B2 KCl in Pm-3m | hybrid DFT (HSE06) | theoretical smallest direct gap: 6.60 eV [experiment: KCl (rocksalt, Fm-3m): band gap = 8.4 eV]